AM05 run on Al5Co2Cu2Ni in P4mm, #99, Al-site Si (site 1 of 5), 20% Si-doped (remark: doubtful) finished: total magnetic moment per cell = 0.138 μ_B, maximum local spin moment = 0.173 μ_B
DFT (PBEsol) run on TiP2O7 (titanium pyrophosphate) in Pa-3, #205, P-site Si, 1/8 substitution finished: total magnetic moment per cell = 1 μ_B, maximum local spin moment = 0.131 μ_B
PBE+D3(BJ) run on S4SnTi in P-3m1, #164, S-site N (next to 3 Ti), (0001)-oriented, in-plane biaxial strain of -0.8%, 1 of 16 sites doped (remark: doubtful) finished: total magnetic moment per cell = 0.287 μ_B, maximum local spin moment = 0.081 μ_B
DFT (PBEsol) run on MnS (manganese sulfide) in R-3m, #166, S-site Cl, 1/14 substitution (remark: doubtful) finished: total magnetic moment per cell = 0.001 μ_B, maximum local spin moment = 3.991 μ_B
AM05 run on vacancy-ordered double perovskite Cs2SnCl6 in Fm-3m, neutral Cl vacancy, 36-atom cell (remark: doubtful) finished: total magnetic moment per cell = 1 μ_B
DFT-LDA run on AlScSe3 in P3m1, #156, Al-site Sn, 1/7 substitution finished: total magnetic moment per cell = 0.938 μ_B, maximum local spin moment = 0.186 μ_B
r2SCAN meta-GGA run on YNiO3 (yttrium nickelate) in Pnma, #62, neutral O vacancy (4-fold site), 40-site supercell (remark: doubtful: the moment doesn't fit the electron count, so bands are partly filled on this k-mesh) finished: total magnetic moment per cell = 8.134 μ_B, maximum local spin moment = 1.203 μ_B
DFT (PBE) run on zinc-blende gallium arsenide, neutral Ga vacancy, 32-site supercell (remark: doubtful: the moment doesn't fit the electron count, so bands are partly filled on this k-mesh) finished: total magnetic moment per cell = 1.888 μ_B, maximum local spin moment = 0.129 μ_B
LAK run on C4Si in R3m, #160, C-site N (site 8 of 8), 1/32 substitution (remark: doubtful) finished: total magnetic moment per cell = 0.125 μ_B, maximum local spin moment = 0.005 μ_B
DFT (PBEsol) run on GaInO3 in R3, #146, In-site Zn (3-fold site), 12.5% Zn-doped (remark: doubtful) finished: total magnetic moment per cell = 1 μ_B
DFT (PBE) run on CaV2O6 (calcium metavanadate) in C2/m, #12, vanadium-site Mo, 25% Mo-doped finished: total magnetic moment per cell = 1 μ_B, maximum local spin moment = 0.363 μ_B
PBE+D3(BJ) run on ordered In0.4Ga0.4Al0.2N in Imm2, #44, N-site C (next to 2 Al and 2 In), 10% C-doped (remark: doubtful: the moment doesn't fit the electron count, so bands are partly filled on this k-mesh) finished: total magnetic moment per cell = 0.875 μ_B, maximum local spin moment = 0.208 μ_B
RPBE+D3 run on CaCdClP in Pmm2, #25, Cl-site S, 25% S-doped (remark: doubtful) finished: total magnetic moment per cell = 0.001 μ_B, maximum local spin moment = 0.000 μ_B
DFT (PBEsol) run on ordered LiTa0.5Nb0.5O3 in R-3, #148, Nb-site Hf, 1/4 substitution (remark: doubtful: the moment doesn't fit the electron count, so bands are partly filled on this k-mesh) finished: total magnetic moment per cell = 0.528 μ_B, maximum local spin moment = 0.018 μ_B
DFT (PBE) run on CoSiV in F-43m, #216, neutral Co vacancy, 24-site supercell (remark: doubtful: the moment doesn't fit the electron count, so bands are partly filled on this k-mesh) finished: total magnetic moment per cell = 0.845 μ_B, maximum local spin moment = 0.178 μ_B
r2SCAN meta-GGA run on rutile-type silica, O-site F, 12.5% F-doped finished: total magnetic moment per cell = 0.969 μ_B, maximum local spin moment = 0.357 μ_B
PBE+D3(BJ) run on rhombohedral bismuth selenide, Se-site As (3-fold site), 4.76% As-doped (remark: doubtful: the moment doesn't fit the electron count, so bands are partly filled on this k-mesh) finished: total magnetic moment per cell = 0.508 μ_B, maximum local spin moment = 0.066 μ_B
DFT (PBEsol) run on orthorhombic CaCl2 in Pnnm, Te substituting for Cl, 1 in 16 finished: total magnetic moment per cell = 1 μ_B, maximum local spin moment = 0.435 μ_B
DFT (PBEsol) run on Cl4Cs2InLi in P4mm, #99, Cl-site S (next to 1 Li), 1/16 substitution finished: total magnetic moment per cell = 1 μ_B, maximum local spin moment = 0.403 μ_B
DFT (PBE) run on MnNiO6Ti2 in R3, #146, neutral Ti vacancy (3-fold site), 40-site supercell finished: total magnetic moment per cell = 8 μ_B
DFT (PBEsol) run on H4Li2Pt in I4/mmm, #139, neutral Li vacancy, 28-site supercell (remark: doubtful) finished: total magnetic moment per cell = 0.000 μ_B, maximum local spin moment = 0.000 μ_B
DFT (PBE) run on ordered Si0.5Ge0.5 in Cm, #8, neutral Ge vacancy (site 5 of 6), 36-site supercell (remark: doubtful) finished: total magnetic moment per cell = 0.222 μ_B, maximum local spin moment = 0.042 μ_B
DFT-LDA run on In2N5Y3 in R-3m, #166, In-site Pb, 1/6 substitution finished: total magnetic moment per cell = 0.951 μ_B, maximum local spin moment = 0.227 μ_B
HSE06 hybrid DFT run on GaP (gallium phosphide) in R-3m, #166, neutral Ga on the P site, 28-site supercell (remark: doubtful) finished: total magnetic moment per cell = 0.250 μ_B, maximum local spin moment = 0.041 μ_B